DFT results

Mo(110) with a (2×1) half-layer of O in threefold hollows, band of the symmetric Mo-N stretch of N bonded to two C and two Mo (mixed with the torsion of CH3 bonded to N; motion of the slab's own bonds; one mode per cell) at the reacting site after the step SiMe3(NMe2) → SiMe3* + NMe2*, simulation cell of 1.1 nm² by PBEsol (remark: the product may have lower forms) → average length of the bonds undergoing the stretching vibration 2.160 Å
hydroxylated monoclinic HfO2(-111), with 2.3 terminal OH and 2.3 bridging OH per nm², band of the S-O stretch of O bonded to S (one mode per cell) at the reacting site after the step OH* + MeSO3H → O3SMe* + H2O, 1.3 nm² cell by PBEsol (remark: the product may have lower forms) → average length of the bonds undergoing the stretching vibration 1.457 Å
Si(100)-(2×1), with one H on each dimer atom, band of the Si-C stretch of CH2 bonded to C and Si (one mode per cell) at the reacting site after the step Si-H* + Si(nPr)Cl3 → Si-Si(nPr)Cl2* + HCl, 1.2 nm² cell by r²SCAN+rVV10 (remark: the product may have lower forms) → average length of the bonds undergoing the stretching vibration 1.861 Å, longitudinal interatomic force constant (Cartesian IFC) of the bond 14.1 eV/Å², relative weight of the specified vibration in the band 64 %
hydroxylated α-cristobalite SiO2(101) (single silanols, 4.9 OH/nm²), band of the symmetric N-C stretch of CH3 bonded to N (the lower in wavenumber of 2 such; one mode per cell) at the reacting site after the step Hf-O-H* + SiH(NMe2)3 → Hf-O-SiH(NMe2)2* + HNMe2 (earlier: HfCl4 binds at O-H and loses Cl as HCl, then H2O replaces the grafted group's Cl with OH, releasing HCl (three times)), simulation cell of 1.6 nm² by rev-vdW-DF2 (remark: the product may have lower forms) → average length of the bonds undergoing the stretching vibration 1.478 Å
bare bixbyite In2O3(111), band of the antisymmetric In-O stretch of O bonded to Hf and three In (mixed with the In-O stretch of O bonded to Hf and two In; one mode per cell) at the reacting site after the step HfCl4 → HfCl3* + Cl*, 1.8 nm² cell by r²SCAN+rVV10 (remark: the product may have lower forms) → average length of the bonds undergoing the stretching vibration 2.201 Å, longitudinal interatomic force constant (Cartesian IFC) of the bond 4.6 eV/Å²
β-Si3N4(0001) with 6.0 NH2 and 6.0 NH per nm², band of the antisymmetric Si-N stretch of NH bonded to two Si (2 modes per cell) at the reacting site before the step N-H* + HfBr4 → N-HfBr3* + HBr, 1.5 nm² cell by PBEsol → average length of the bonds undergoing the stretching vibration 1.718 Å
uncovered (111) face of aluminum, band of the antisymmetric N-C stretch of CH3 bonded to N (mixed with the rock of CH3 bonded to N; the higher in wavenumber of 2 such; one mode per cell) at the reacting site before the step SiMe3* → SiMe2* + Me* (earlier: SiMe3(NMe2) dissociates at its bond to NMe2), simulation cell of 1.1 nm² by r²SCAN+rVV10 → average length of the bonds undergoing the stretching vibration 1.474 Å, longitudinal interatomic force constant (Cartesian IFC) of the bond 17.3 eV/Å², relative weight of the specified vibration in the band 55 %
amorphous InGaZnO4 with 6.9 OH per nm², band of the W-F stretch of F bonded to W (the 2nd highest in wavenumber of 3 such; one mode per cell) at the reacting site before the step O-WF5* + H2O → O-WF4(OH)* + HF (earlier: WF6 binds at O-H and loses F as HF), 1.2 nm² cell by rev-vdW-DF2 (remark: one small patch, and a learned potential made the glass) → average length of the bonds undergoing the stretching vibration 1.915 Å
hydroxylated α-Al2O3(0001), with 15.3 bridging OH per nm², band of the O-H stretch of hydrogen-bonded OH bonded to two Al and Ru (the higher in wavenumber of 2 such; one mode per cell) at the reacting site after the step O-H* + Ru(EtCp)2 → O-Ru(EtCp)* + EtCpH, 1.4 nm² cell by r²SCAN+rVV10 (remark: the product may have lower forms) → average length of the bonds undergoing the stretching vibration 0.968 Å, longitudinal interatomic force constant (Cartesian IFC) of the bond 45.1 eV/Å², hydrogen-to-oxygen distance in the hydrogen bond 1.94 Å
uncovered (111) face of iridium, band of the C-C stretch of CH3 bonded to C (mixed with the antisymmetric deformation of CH3 bonded to C; one mode per cell) at the reacting site after the step Pt(MeCp)Me3 → Pt(MeCp)Me2* + Me*, simulation cell of 1.0 nm² by PBEsol (remark: other bonds also changed, which the equation doesn't show; the product may have lower forms) → average length of the bonds undergoing the stretching vibration 1.466 Å
otherwise clean Si0.25Ge0.75(001)-2×1, band of the Si-H stretch of SiH bonded to two Ge and Si (one mode per cell) at the reacting site before the step H* + H* → H2(g) (at neighbouring atoms of two dimers in one row (Si-H and Si-H)), simulation cell of 2.5 nm² by r²SCAN+rVV10 → average length of the bonds undergoing the stretching vibration 1.491 Å, longitudinal interatomic force constant (Cartesian IFC) of the bond 16.3 eV/Å²
(2×1) Ge(001) with H termination everywhere else, band of the symmetric Ge-B stretch of BH2 bonded to two Ge (one mode per cell) at the reacting site after the step B2H6(g) → BH3* + BH3(g) (at the two atoms of one dimer (bare Ge and bare Ge)), simulation cell of 2.6 nm² by rev-vdW-DF2 (remark: the product may have lower forms) → average length of the bonds undergoing the stretching vibration 2.206 Å